Rh [No. 225], (111) cleavage with H occupying interstitial sites on the fracture plane, 5.33 H atoms/nm² (1 per 3 primitive surface cells), charge-neutral supercell, cleaved between atomic layers 2.19 Å apart by PBEsol on rescaled r2SCAN geometries (remark: may be of another magnetic state) -> segregation energy per H atom from the bulk to the relaxed fracture surface (negative for an embrittler) -0.79 eV, relative change in relaxed cleavage energy compared with the pristine crystal -13.9 %